formula	case	theory	remark	result
amorphous SiOCN with 11% H (modelled as Si40O40N18C10H14)	reaction Si-C + NH3 → Si-NH2 + H-C of one molecule with one Si-C bond, at one 1.98 Å bond picked for a low transition state and for a low product, with the attacked Si bonded to 2 O, 1 N and 1 C, and the leaving C to 2 H and 2 Si at angles of 97°, 109° and 140° to the bond, at the transition state	r²SCAN+rVV10	the glass is a bond-switching model	Bader atomic charge Q of the attacked silicon centre 3.08 e; net atomic charge of the leaving C from Bader analysis -1.19 e; Bader charge q of the N from the incoming molecule -1.46 e; Bader effective charge of the H atom that undergoes transfer 0.54 e
bixbyite In2O3	Cr-for-In substitution, 6-fold O-coordinated In site, mean distance 2.18 Å, total magnetic moment 2 μB for q = +1 and 3 μB for q = 0, metastable configuration for q = +1	r2SCAN	from an extrapolated curve; such barriers missed their lab check, and real ones can be far lower	Marcus barrier height for electron trapping at the defect with charge +1 0.01 eV
BH(NH2)2(g) dissociating to BH(NH2)(g) and NH2(g)	-	ωB97M-V//ωB97X-D3(BJ)	not checked against measurements	bond dissociation energy at 0 K 5.58 eV
Pt in place of one Si atom in the top plane of the Ni/Si-terminated NiSi(111) surface	axes b < a < c, Pt relaxes off the site	RPBE on rescaled rev-vdW-DF2 geometries	the same calculation in rev-vdW-DF2 missed its lab check on pure metals; a host atom moved far off its site; metastable, as a structure with a displaced host atom lies lower	Pt-for-Si substitution energy vs. solid platinum and silicon 0.37 eV; ΔE_seg (this site minus the equivalent site at 4.9 Å depth) -0.86 eV